Q: What does PBEsol on r2SCAN geometries give for Ti replacing Nb in Nb<sub>4</sub>N<sub>3</sub> (space group I4/mmm, #139) (the lowest of the inequivalent sites, rich limits set by the pure elements or spontaneous vacancies, ignoring other compounds) (remark: not checked against measurements)?
A: The dissolution energy of Ti from bulk Ti (Nb-rich) is -1.16 eV and the dissolution energy of Ti from bulk Ti (N-rich) is -3.20 eV.

Task: estimate the r2SCAN result for the Fe–Sn complex (Fe<sub>Ga</sub>–Sn<sub>Ga</sub>) in wurtzite gallium mononitride (net spin 5 μB at charge +1 and 4 μB at charge 0, in a metastable form at charge 0) (remark: this method missed its lab check).
Answer: (+/0) charge transition level above the VBM 2.01 eV and donor ionization energy (+/0) 0.35 eV

Q: What does r2SCAN give for a Ga atom (bonded to 4 O; 3.57 Å from the defect) at an O vacancy (charge +2; the missing O was bonded to 1 In, 2 Ga and 1 Zn; nearest metals Ga at 1.9 Å, Zn at 2.2 Å, In at 2.3 Å, Ga at 2.4 Å and Ga at 3.5 Å) in amorphous In-Ga-Zn oxide (In:Ga:Zn = 1:4:1) (remark: such values missed their lab check; a learned potential made the glass; includes a lasting rearrangement of the glass)?
A: The quadrupole interaction constant C_Q of the ⁷¹Ga nucleus is 14.3 MHz and the electric-field-gradient (EFG) asymmetry η is 0.22.

Task: estimate the RPBE on r2SCAN geometries result for an extra Na atom in amorphous W36Si14N50 (relaxed from the largest voids, mean over sites) (remark: the same calculation in r2SCAN missed its lab check; a learned potential made the glass; the glass settled further at some sites; single hops understate the barrier to diffusion).
Answer: lowest hopping barrier (single jump) 2.08 eV and solution energy at the saddle point of the lowest-barrier hop, relative to bulk Na 1.41 eV

Q: What does TASK on r2SCAN+rVV10 geometries give for a shorted capacitor of polar (Pca21) HfO2 (001) between Ti-ended TiN(111) electrodes (8 cation planes thick, rock-salt TiN strained to fit the film, abrupt single-domain model, polarization counted from cubic fluorite, with 1 O removed for each outermost cation at its top interface) (remark: not checked against measurements; electrons in the film probably pin an interface's barrier; such voltages were far off in lab checks, mostly with the wrong sign)?
A: The built-in bias from the top-minus-bottom electron barrier difference at zero electric displacement is -0.50 V.

Q: What does PBE0-D3(BJ)//ωB97X-D3(BJ) give for the gas-phase ligand exchange TiCpCl3 + AlH3 → TiHCl3 + AlH2Cp (remark: not checked against measurements; one step's saddle wasn't found in DFT)?
A: The enthalpy of the singlet transition state for step 1 of 2 relative to the separated reactants at 298 K is 22.4 kJ mol⁻¹.

Q: What does BEEF-vdW on rescaled rev-vdW-DF2 geometries give for migration of the S atom deeper into IrSi at its Si-terminated (011) surface (axes b < a < c, 1.3 S atoms/nm², from its most stable site up to 2.15 Å deep to that 2.15 to 4.3 Å deep) (remark: not checked against measurements; metastable, as a structure with a displaced host atom lies over 1 eV lower; a whole plane shifted sideways, so it may depend on the slab's size)?
A: The overall activation barrier E<sub>a</sub> (not ZPE-corrected) is 1.29 eV.

Q: What does r2SCAN-D4//ωB97X-D3(BJ) give for the gas-phase ligand metathesis Co(acac)2 + BCl<sub>3</sub> → Co(acac)Cl + BCl<sub>2</sub>OC(CH<sub>3</sub>)(CHC(CH<sub>3</sub>)(O)) (acac: acetylacetonate) (remark: not checked against measurements)?
A: The enthalpy of reaction at 298 K is -56.7 kJ mol⁻¹.